Calculated properties

Calculations on H trapped at a vacancy of N in Ti2N (P42/mnm) (H next to 6 Ti, including the vacancy's formation, H taken from H2 gas, removed N referred to the pure element) with r2SCAN+rVV10 on rescaled r2SCAN geometries (remark: not checked against measurements) yield a solution energy (without zero-point energy) of 3.78 eV and a solution energy (with zero-point energy from r2SCAN) of 3.81 eV.
Calculations on the gas-phase reaction AlMe2Cl + H2O → AlMeCl(OH) + CH4 with transition-state theory on r2SCAN-D4//PBE0-D3(BJ) (remark: not checked against measurements; the reactants first form a complex; the barrier from the reactants' complex may be much higher) yield a log10 of the rate per molecule in s⁻¹ under 100 Pa of the co-reactant (200 °C) of 5.5, a log10 of the rate per molecule in s⁻¹ under 100 Pa of the co-reactant (300 °C) of 5.0 and a log10 of the rate per molecule in s⁻¹ under 100 Pa of the co-reactant (400 °C) of 4.6.
With RPBE//rev-vdW-DF2, we obtain for N(CH3)2 adsorbed on Si-terminated HfSi(210) (axes b < c < a) (remark: the same calculation in rev-vdW-DF2 missed its lab check) a formation energy (against CH4(g), NH3(g) and H2(g)) of 1.94 eV.
With r2SCAN+rVV10, we obtain for the •Ga≡N3 defect near the SiO2/GaN(1-100) interface (0.7 Å into the GaN from interface 1, total charge 0, reaction: Ga• + H2 → Ga-H + H) (remark: one path at one site in one model; a doubtful saddle; no saddle lies above both ends; not checked against measurements) a forward barrier of 0.93 eV.
With rev-vdW-DF2, we obtain for the band of the antisymmetric Ge-H stretch of GeH3 bonded to Ge (2 modes per cell) at the reacting site after the step GeH4(g) → GeH3* + H* (at the two atoms of one dimer (bare Ge and bare Ge)) on (2×1) Si(001) with H termination everywhere else (cell covering 2.4 square nanometres) (remark: not checked against measurements; the product may have lower forms) an infrared intensity (per cell, field normal to the surface) of 20 km/mol.
Calculations on O in an interstitial position in tantalum heminitride (P-31m) (O2 partial pressure of 1 bar, provided no compound precipitates) with RPBE on rescaled r2SCAN geometries (remark: not checked against measurements; beyond the dilute limit, so only a formal value) yield a log10 of the solubility in O atoms per host atom (100 °C) of 8.9, a log10 of the solubility in O atoms per host atom (400 °C) of 2.7 and a log10 of the solubility in O atoms per host atom (800 °C) of -0.1.
With r²SCAN, we obtain for hexagonal SiC (4H, P6₃mc) containing 7.6×10²⁰ Ga atoms/cm³ in place of 1.56% of the Si atoms (periodically repeated neutral dopants, h site coordinated by 4 C, r2SCAN lattice constants of the pristine host, site symmetry 3m, no SOC) (remark: the same calculation in HSE06 missed its lab check; another form is close in energy, and other methods may prefer it) a calculated change in the band gap (undoped host with as many holes in jellium) of 0.019 eV, an optical effective mass (undoped host with as many holes in jellium) of 1.11 m_e and a unscreened plasma energy (undoped host with as many holes in jellium) of 0.971 eV.
Calculations on the reaction MoOCl2* → MoOCl* + Cl* on Si-terminated Mo3Si(110) with RPBE//rev-vdW-DF2 (remark: this method puts whole depositions too far uphill) yield a reaction energy (each species adsorbed separately) of -0.20 eV.
Calculations on an In atom (neighbours O at 2.04, 2.08, 2.08 and 2.09 Å; nearest metal In at 3.12 Å; 2.55 Å from the defect) at interstitial H (charge +1; as a hydroxyl; nearest metals Zn at 2.4 Å, In at 2.6 Å, Ga at 2.6 Å, In at 2.8 Å and In at 2.9 Å) in amorphous InGaZnO4 generated with a cooling rate of 270 K/ps with LAK on r2SCAN geometries (remark: such values missed their lab check, which had only other elements; a learned potential made the glass) yield a quadrupole coupling C_Q of ¹¹⁵In of -246 MHz and a field-gradient asymmetry η of 0.50.
Calculations on the Rh(C2H4)2/Rh(111) adsorption system with r2SCAN+rVV10//rev-vdW-DF2 (remark: the same calculation in rev-vdW-DF2 missed its lab check; the slab's lower magnetic state isn't used) yield a formation energy (against Rh(s), CH4(g) and H2(g)) of 3.62 eV.
With ωB97M-V//ωB97X-D3(BJ), we obtain for the gas-phase dissociation GeCl3(NEtMe)⁻ → GeCl3⁻ + NEtMe (remark: not checked against measurements) a dissociation energy at 0 K of 0.54 eV.
With PBE0-D3(BJ), we obtain for gaseous YCp3(OMe2) a shortest Y-C distance (centre to ligand) of 2.678 Å, a longest Y-C distance (centre to ligand) of 2.746 Å, a Y-O distance (centre to ligand) of 2.550 Å, an intrinsic atomic orbital charge on the central Y of 1.22 e and a Bader charge on the central Y of 1.98 e.
With HSE06, we obtain for Sc/Nb co-substituted Pca2₁ HfO2 (Sc on 6.25% of cation sites, Nb on 6.25% of cation sites) (fully relaxed Hf28Sc2Nb2O64 supercell, one special quasi-random structure) a mean static permittivity (at fixed strain) of 21.9, a static permittivity along the long axis a (at fixed strain) of 19.2, a static permittivity along b (at fixed strain) of 23.9 and a static permittivity along the polar axis c (at fixed strain) of 22.7.
With ωB97M-V/SMD//B3LYP-D4, we obtain for NH2OH + W(O)2(OH)(OW(O)2(OH)) → W(O)2(OH)(ONH2) + W(O)2(OH)2 (in water) (undissociated solutes at 1 mol L⁻¹ in pure water, no explicit solvent molecules) (remark: checked against only a few measurements) a Gibbs energy of reaction at 25 °C of -18.0 kJ/mol and an electronic energy of reaction of -16.5 kJ/mol.
Calculations on HCl adsorbed on fluorinated rutile TiO2(110) with 5.2 terminal and 5.2 bridging F per nm² (non-dissociative adsorption, θ = 0.87 nm⁻²) with r2SCAN+rVV10 in VASP (remark: not checked against measurements; depends on the slab's thickness; the surface is metastable, as it has a lower form) yield an adsorption energy (negative if bound) of -0.22 eV.
Calculations on PF3_ad on the Si-terminated (112) facet of tetragonal MoSi2 in the presence of 15.7 preadsorbed silicon atoms per nm² (1.65 nm² of surface per periodic cell) with RPBE//rev-vdW-DF2 (remark: the same calculation in rev-vdW-DF2 missed its lab check on clean surfaces; the search may have missed a lower arrangement of the layer; the layer is metastable) yield an adsorption energy (negative if bound) of 0.23 eV.
With r²SCAN, we obtain for interstitial N at the coincidence interface of C54 TiSi2(001) with Ta-terminated WC-type TaN(0001) (1.38 nm² per solute atom, 7:19 coincidence of surface unit cells, 4.2° in-plane rotation, strain in TaN of -1.2% and -1.8%, a-axis shortest and c-axis longest) (remark: not checked against measurements; an idealized interface, with no sites tried inside the TaN; the host has moments that may be an artifact; the conductor would break within itself first) a free-surface segregation energy from an interstitial site in bulk TiSi2 (negative if bound) (solute on the TiSi2 fracture surface) of -2.44 eV.
With B2GP-PLYP-D3(BJ)//ωB97X-D3(BJ), we obtain for gaseous MnCl(CO)4 (name: tetracarbonylchloromanganese) (remark: not checked against measurements; the double hybrid and the other functionals disagree) a vertical ionization energy of 9.79 eV.
With r2SCAN on r2SCAN+rVV10 geometries, we obtain for one H2 molecule in borosilicate glass with an atomic ratio B:Si = 4:15 (modeled as Si30B8O72) (remark: not checked against measurements; the glass is a bond-switching model; in some cells one of the path's saddles is unconfirmed, so the barrier may be too low) a barrier to permeation (highest point of the easiest path through the glass, relative to the free gas, median over 5 cells) of 0.43 eV and a barrier to diffusion (highest point of the easiest path through the glass, relative to the lowest site, median over 5 cells) of 0.48 eV.
With ωB97M-V//ωB97X-D3(BJ), we obtain for the gas-phase dissociative electron attachment e⁻ + Y(EtCp)3 → Y(EtCp)2 + EtCp⁻ (remark: not checked against measurements) a thermochemical threshold energy at 0 K of 2.49 eV.
Calculations on clean Cu2O(111) with adsorbed CH4 (non-dissociative adsorption, θ = 0.81 nm⁻²) with r2SCAN+rVV10 (remark: distant slab atoms move, so it may depend on the cell's size; the surface is metastable, as it has a lower form) yield a shortest bond from adsorbate C to surface Cu of 2.26 Å, a shortest bond from adsorbate H to surface Cu of 1.87 Å and a largest change in C-H bond length on adsorption of 0.026 Å.
With HSE06 (partly with r2SCAN force constants) + T-matrix and Boltzmann transport, we obtain for W incorporated on the Si sublattice in 4H-carborundum (P6_3mc) (4H phase, k-type Si position, uncharged, 2 unpaired e⁻, defect conc. 1E20/cm3, directional avg.) (remark: the same calculation in r2SCAN missed its lab check; leaves out scattering by the defect's spin or reorientation; from a small supercell, whose images affect the defect strongly) a lattice thermal conductivity at 300 K (free paths limited by boundaries to 20 nm) of 26.5 W/(m K), a lattice thermal conductivity at 300 K (free paths limited by boundaries to 100 nm) of 57.3 W/(m K) and a lattice thermal conductivity at 300 K (free paths limited by boundaries to 1000 nm) of 88.0 W/(m K).
Calculations on the surface reaction SiCl2N(CH3)2(a) → N(CH3)2(a) + SiCl2(a) over Si-terminated IrSi(011) (axes b < a < c) with harmonic transition-state theory on RPBE//rev-vdW-DF2 yield a log10 of the forward rate constant in s⁻¹ (200 °C) of 8.6, a log10 of the forward rate constant in s⁻¹ (300 °C) of 9.4, a log10 of the forward rate constant in s⁻¹ (400 °C) of 10.0 and a log10 of the backward rate constant in s⁻¹ (300 °C, per site at unit coverages) of 6.5.
With r²SCAN, we obtain for an O atom (bonded to 2 In, 1 Ga and 1 Zn; 3.19 Å from the defect) at interstitial H (charge -1; as H on metal; nearest metals In at 1.9 Å, In at 2.0 Å, In at 2.2 Å, Zn at 2.9 Å and In at 3.5 Å) in amorphous InGaZnO_x (In/Ga/Zn molar ratio 5/1/6) (remark: such values missed their lab check; a learned potential made the glass; usually not the lowest form at this charge; includes a lasting rearrangement of the glass) a quadrupole coupling C_Q of ¹⁷O of -2.49 MHz and a field-gradient asymmetry η of 0.37.